First-principles data

Calculations on a surface Ru atom (bonded to H and 9 Ru, and to Si of the adsorbate; 0.1 Å above the adsorbate-free surface's top heavy atom; one of 2 alike) beside reacted SiH2(NHtBu)2 (split into C8H21N2Si (on Ru) and H (on Ru)) on bare Ru(0001) (coverage 0.63 per nm²) with r2SCAN ΔSCF on r2SCAN+rVV10 geometries (remark: its lab check passed, but had no case like this; other products may be lower) yield a BE(Ru 3d5/2) relative to the Fermi edge with single-line experimental calibration of 279.61 eV, a Ru 3d5/2 binding energy shift relative to the substrate peak of -0.38 eV, a Ru 3d5/2 XPS shift due to initial-state effects, measured from the substrate's own peak of -0.41 eV and a ΔBE_final(Ru 3d5/2) vs. substrate peak of 0.03 eV.